Ga4Zn3PtLa2 (P-4m2) | HSE | DOS within ~0.4 eV of EF: 0.365 states/eV per atom
La2S3 (C2/m) | r²SCAN | heat of formation: -2.4 eV/atom [experiment: La2S3 (phase not stated): formation enthalpy = -1222.3 kJ/mol, or -2.5337 eV/atom (298 K)]
Al2Se3 (aluminum selenide), film with its surfaces parallel to the (110) planes, thickness of about 7 Å, with substitution of the outermost Se by Te | DFT-LDA | ionization potential (IP): 5.8 eV
Al2In2NP3(11-20) (P3m1), slab thickness = 3.8 Å | HSE | calculated minimum direct band gap: 3.017 eV
GaIrGe2(001) (Cmcm), slab thickness = 11.7 Å | r²SCAN | DOS within ~0.2 eV of EF: 0.312 states/eV per atom
LaYAgAl (P4mm), (110) surface, 10.1 Å film | v2-sregTM | DOS within ~0.2 eV of EF: 0.942 states/eV per atom
ZrAuCu (I4mm), (100) surface, 3.4 Å film | r2SCAN+SOC (remark: doubtful: it includes the strain energy of another functional's geometry) | surface energy per unit area: 1.8 J/m²
SnTiHfS6, neutral antisite Ti on the Hf sublattice (Ti(Hf)) in a sheet, cell size N_atoms = 36 | r²SCAN (remark: doubtful) | ionization potential (IP): 6.7 eV
Hf4MoGe3 (I4/mcm), (101) surface, 4.7 Å film | GGA-PBEsol | WF: 3.9 eV
K3BiO4 (P-1), (100) surface, 12.1 Å film | DFT-LDA (remark: doubtful: it includes the strain energy of another functional's geometry) | surface energy per unit area: 0.5 J/m²
NbCuO3 (P-1) | r²SCAN | a: 5.217 Å | lattice parameter b: 5.280 Å | unit-cell edge length c: 5.480 Å | D_calc: 5.443 g/cm³ | mean nearest-neighbour (NN) spacing: 1.909 Å | minimum interatomic distance: 1.884 Å
HfNbTa6C4 (Cm) | PET-OMAD-S (machine-learned potential) | VRH shear modulus G: 102.9 GPa | E_VRH: 265.5 GPa | highest phonon frequency at q = 0 for the cell used in the calculation: 687.7 cm^-1 | ΔH_mix relative to NbTa3C2 (C2/m) and HfTa3C2 (C2/m): -3.055 meV per atom | polycrystalline Poisson's ratio ν (Hill average): 0.291 | longitudinal sound velocity vl (polycrystalline): 4.985 km s⁻¹